First-principles data

- CsBa2Cr2F11 (I4/mmm): r2SCAN+U and HSE06 ion-clamped dielectric constant 2.21, lattice contribution to the permittivity ε_latt 4.84, refractive index 1.49, optical birefringence 0.013, sub-bandgap reflectance 0.038, optical polarizability 18.9 Å³ per formula unit
- calcium bromapatite (Ca5(PO4)3Br): hybrid DFT (HSE06) ion-clamped dielectric constant 2.85, refractive index 1.69, optical birefringence 0.015, sub-bandgap reflectance 0.066, optical polarizability 25.4 Å³ per formula unit; vs expt.: refractive index = 1.694 (apatite, at 589 nm, along c)